Simulation summary

OH-terminated α-cristobalite SiO$_2$(101) with 4.9 single Si-OH groups per nm², band of the Si-O stretch of O bonded to Hf and Si (mixed with the Hf-O stretch of O bonded to Hf and Si; one mode per cell) at the reacting site after the step O-HfCl3* + H2S → O-HfCl2(SH)* + HCl (earlier: HfCl4 binds at O-H and loses Cl as HCl), supercell cross-section 1.6 nm² | rev-vdW-DF2 (remark: such values missed their lab check in r2SCAN+rVV10; the product may have lower forms) | harmonic wavenumber 996 cm-1
β-Si3N4(0001) with 6.0 NH2 and 6.0 NH per nm², band of the antisymmetric N-H stretch of weakly hydrogen-bonded NH2 bonded to Si (one mode per cell) at the reacting site after the step N-H* + N-Hf(NH2)3* → (N)2Hf(NH2)2* + NH3 (earlier: HfCl4 binds at N-H and loses Cl as HCl, then NH3 replaces the grafted group's Cl with NH2, releasing HCl (three times)), 1.5 nm² cell | rev-vdW-DF2 (remark: such values missed their lab check in r2SCAN+rVV10; the product may have lower forms) | harmonic wavenumber 3506 cm-1